Calculated properties

A neutral Ga vacancy defect (VGa) in Ga₃PO₇ (R3m) (periodic cell with 33 atoms) was studied in DFT-PBE, where its net spin moment of the cell equals 3 μB and its largest spin moment on one atom equals 0.508 μB.
Within DFT (LDA), a neutral Br vacancy in GeBrI (P3m1) (27-atom cell) (remark: doubtful) is found to have a net spin moment of the cell of 0.250 μB and a largest spin moment on one atom of 0.014 μB.
Within DFT (r2SCAN), an In dopant on a Sn site (InSn) in KSn₂Cl₅ (I4/mcm) (dopant: In, 25%) is found to have a net spin moment of the cell of 1 μB and a largest spin moment on one atom of 0.270 μB.
A Mn dopant on a Li site (MnLi) in Na₂LiF₃ (P3̄m1) (sublattice concentration 1/4) was studied in TPSS (remark: doubtful: the moment doesn't fit the electron count, so bands are partly filled on this k-mesh), where its net spin moment of the cell equals 4.373 μB and its largest spin moment on one atom equals 4.145 μB.
Within DFT (LDA), a B dopant on a Si site (BSi) (6-fold site) in Ge₃Si₃N₈ (Imm2) (sublattice concentration 1/6) is found to have a net spin moment of the cell of 0.992 μB and a largest spin moment on one atom of 0.441 μB.
A Rb dopant on a Ba site (RbBa) in BaSrF₂I₂ (R3̄m) (sublattice concentration 1/4) was studied in DFT (LDA) (remark: doubtful: the moment doesn't fit the electron count, so bands are partly filled on this k-mesh), where its net spin moment of the cell equals 0.516 μB and its largest spin moment on one atom equals 0.072 μB.
A neutral Al vacancy defect (VAl) (site 6 of 7) in GaAl₇N₈ (Cm) (periodic cell with 32 atoms) was studied in DFT (LDA) (remark: doubtful: the moment doesn't fit the electron count, so bands are partly filled on this k-mesh), where its net spin moment of the cell equals 1.157 μB and its largest spin moment on one atom equals 0.348 μB.
Within DFT-PBE, a Ti dopant on a vanadium site (Ti_V) in vanadium monoxide (R3̄m) (sublattice concentration 1/16) is found to have a net spin moment of the cell of 1 μB and a largest spin moment on one atom of 1.812 μB.
A Ge dopant on an In site (GeIn) in InAlS₃ (R3c) (sublattice concentration 1/6) was studied in DFT-PBEsol (remark: doubtful), where its net spin moment of the cell equals 0.196 μB and its largest spin moment on one atom equals 0.036 μB.
W substituting for Ta (site 2 of 2) in KLiTa2O6 (R3) (1 in 8) was studied in PW91 (remark: doubtful), where its net spin moment of the cell equals 0.333 μB and its largest spin moment on one atom equals 0.144 μB.
Cu substituting for Zn in MgZnO2 (P3m1) (1 in 9) was studied in DFT-PBE, where its net spin moment of the cell equals 1 μB and its largest spin moment on one atom equals 0.585 μB.
A neutral Ga vacancy defect (VGa) in gallium phosphide (periodic cell with 32 atoms) was studied in TASK (remark: doubtful: the moment doesn't fit the electron count, so bands are partly filled on this k-mesh), where its net spin moment of the cell equals 1.889 μB and its largest spin moment on one atom equals 0.171 μB.